Within rev-vdW-DF2, a single Rh-for-Co substitution 3.8 Å under the terminating Si plane of CoSi2(111) (remark: this method missed its lab check on pure metals; the thin clean slab is slightly more stable with its upper planes slid) is found to have a Rh-for-Co substitutional energy E_subst (reference states: pure solid Rh, pure ferromagnetic solid Co) of 0.05 eV. Within r2SCAN+rVV10 on rescaled rev-vdW-DF2 geometries, a single substitutional Mn impurity in the surface plane of Mo(110) (remark: the same calculation in rev-vdW-DF2 missed its lab check on pure metals) is found to have a formation energy of substitutional Mn with respect to an isolated Mn atom and elemental solid Mo of -3.69 eV and a segregation energy relative to the equivalent site 4.4 Å below the surface (negative if this site is favored) of -0.63 eV. the Ag_Ni substitutional defect 0.7 Å beneath the Ni-terminated (100) surface of δ-Ni2Si (b < a < c setting, Ag relaxes off-site) was studied in BEEF-vdW on rescaled rev-vdW-DF2 geometries (remark: the same calculation in rev-vdW-DF2 missed its lab check on pure metals; the clean slab may be magnetic), where its Ag-for-Ni substitutional energy E_subst (reference states: pure solid Ag, pure ferromagnetic solid Ni) equals 0.74 eV. Ir(111) with one Ir atom 2.2 Å below the surface replaced by Rh was studied in r2SCAN+rVV10 on rescaled rev-vdW-DF2 geometries (remark: the same calculation in rev-vdW-DF2 missed its lab check on pure metals), where its Rh_Ir defect formation energy with chemical potentials from solid Rh and solid Ir equals -0.14 eV and its segregation energy relative to the equivalent site 4.4 Å below the surface (negative if this site is favored) equals -0.04 eV. Within rev-vdW-DF2, Al in place of one Si atom 4.5 Å below the Si-terminated hexagonal MoSi2(10-11) surface (remark: this method missed its lab check on pure metals) is found to have an Al_Si defect formation energy with chemical potentials from solid Al and solid Si of 0.07 eV. Within rev-vdW-DF2, substitutional H at the Ti site 4.7 Å below the Si-terminated C54-TiSi2(111) surface (axes a < b < c, H sits at the side of the vacancy, whose formation is included) (remark: this method missed its lab check on pure metals; the clean surface is partly reconstructed) is found to have a substitution energy (H taken from gaseous ½ H2, Ti returned to solid Ti) of 3.89 eV. Within RPBE on rescaled rev-vdW-DF2 geometries, O in place of one Ru atom in the top plane of the Ru(10-11) surface (O relaxes off the site) (remark: the same calculation in rev-vdW-DF2 missed its lab check on pure metals) is found to have a substitution energy ΔE_sub (O reservoir: H2O gas minus H2, Ru reservoir: solid Ru) of 0.82 eV and a segregation energy relative to the equivalent site 4.4 Å below the surface (negative if this site is favored) of -3.25 eV. Within BEEF-vdW on rescaled rev-vdW-DF2 geometries, one bromine atom incorporated on the silicon sublattice in the outermost plane of the silicon-terminated (10-12) face of TaSi2 (Br moves off-site on relaxation) (remark: the same calculation in rev-vdW-DF2 missed its lab check on pure metals) is found to have a substitution energy of Br for Si (Br referenced to gas-phase HBr minus ½ H2, Si to solid Si) of -0.86 eV and a segregation energy relative to the equivalent site 4.2 Å below the surface (negative if this site is favored) of -4.63 eV. Within rev-vdW-DF2, substitutional Ga at the Ni site 2.1 Å below the Al/Ni-terminated NiAl(110) surface (remark: this method missed its lab check on pure metals) is found to have a substitution energy of Ga for Ni (Ga referenced to gas-phase GaH3 minus 3/2 H2, Ni to ferromagnetic bulk Ni) of -0.03 eV and a segregation energy relative to the equivalent site 4.2 Å below the surface (negative if this site is favored) of -0.46 eV. Within r2SCAN+rVV10 on rescaled rev-vdW-DF2 geometries, B substituting for one Si atom in the top layer of the Co/Si-terminated CoSi(100) surface (remark: the same calculation in rev-vdW-DF2 missed its lab check on pure metals; the slab may have a lower magnetic state; the clean slab may be magnetic) is found to have a substitutional incorporation energy (B source: gaseous BH3 minus 3/2 H2, Si sink: crystalline Si) of 0.37 eV. Within BEEF-vdW on rescaled rev-vdW-DF2 geometries, Rh(100) with one Rh atom 3.7 Å below the surface replaced by Br (remark: the same calculation in rev-vdW-DF2 missed its lab check on pure metals) is found to have a substitution energy of Br for Rh (Br referenced to gas-phase HBr minus ½ H2, Rh to solid Rh) of 3.12 eV. substitutional Ag at the Si site 4.9 Å below the Ni/Si-terminated NiSi(111) surface (shortest axis b, longest axis c) was studied in r2SCAN+rVV10 on rescaled rev-vdW-DF2 geometries (remark: the same calculation in rev-vdW-DF2 missed its lab check on pure metals), where its Ag_Si defect formation energy with chemical potentials from solid Ag and solid Si equals 2.01 eV.